| Formula | System | Method | Remark | 1σ spread of the Zn 2p core-level binding-energy shift over 7 sites where that atom is Zn [eV] |
|---|---|---|---|---|
| reduced-density amorphous InGaZnO₄ (ρ = 4.75 g cm⁻³) | nearest metal to an H on metal at interstitial H (charge -1) | HSE06 ΔSCF on r2SCAN geometries | not checked against measurements; a learned potential made the glass; most sites include a lasting rearrangement of the glass; most sites probably have a lower form | 0.45 |